First-principles data

cubic mercuric fluoride, CB electrons / r2SCAN+SOC / Seebeck coefficient at 900 K (doping 1e+18 per cm³): -485 μV/K / Seebeck coefficient at 900 K (doping 1e+19 per cm³): -295 μV/K / Seebeck coefficient at 900 K (doping 1e+20 per cm³): -123 μV/K
ZnSiAsP in Cc, #9 / DFT-r2SCAN / elastic constant (C46): -0.4 GPa
Chevrel-phase Mo₃S₄, sulfur 2p3/2 core state / DFT-HSE06 / binding energy from the Fermi level: 161.22 eV
Li₂ZnGeS₄ in Pc, #7, at 300 kelvin / DFT-r2SCAN / lattice thermal conductivity within one 100 nm grain (a): 4.6 W/(m K) / lattice thermal conductivity within one 100 nm grain (b): 3.5 W/(m K) / lattice thermal conductivity within one 100 nm grain (c): 3.9 W/(m K)
AlTeS₃ in P2₁/c, #14 / r2SCAN+rVV10 / highest phonon frequency: 514 cm-1 / highest longitudinal phonon frequency at gamma: 510 cm-1 / mean phonon frequency: 226 cm-1 / Debye temperature of the mean phonon frequency: 433 K / widest phonon gap: 69 cm-1 / zero point energy: 41.9 meV/atom
Y₂CSe in R3̄m, #166 / DFT-HSE06 / electronic permittivity: 11.4 / refractive index: 3.37 / birefringence: 0.278 / reflectance below the gap: 0.294 / electronic polarisability: 15.0 Å³ per formula unit
lithium hexafluorotantalate in R3̄, #148 / DFT-r2SCAN / electronic permittivity: 2.13 / ionic permittivity: 3.98 / refractive index: 1.46 / birefringence: 0.002 / reflectance below the gap: 0.035 / electronic polarisability: 6.94 Å³ per formula unit
Ba₂FeScO₅ in P2₁/m, #11 / r2SCAN+U / rms displacement along one axis at 0 K (Ba): 0.037 Å / rms displacement along one axis at 0 K (Fe): 0.038 Å / rms displacement along one axis at 0 K (Sc): 0.041 Å / rms displacement along one axis at 0 K (O): 0.063 Å
Sr₂MgBiP in Cmc2₁, #36 / HSE06+SOC / undoped conductivity over relaxation time (600 K): 0.00028 ×10¹⁸ per Ω m s / undoped conductivity over relaxation time (900 K): 0.011 ×10¹⁸ per Ω m s
NaGdSe₂ in R3̄m, #166, at 300 kelvin / r2SCAN+rVV10 / median speed (heat carriers along the best direction): 1.4 km/s / median lifetime (heat carriers along the best direction): 12 ps
Zn2AuGaTe4 in I-42m / r2SCAN+rVV10 and r2SCAN / largest longitudinal e: 0.04 C/m² / largest longitudinal d: 0.6 pC/N / largest shear d: 2.3 pC/N / size of hydrostatic d: 0.0 pC/N / largest longitudinal g: 4.9 mV m/N / largest thickness coupling k2: 0.0 %
Ba₂HgS₅ in Pnma, #62 / r2SCAN and r2SCAN+rVV10 / highest polar longitudinal frequency: 465 cm-1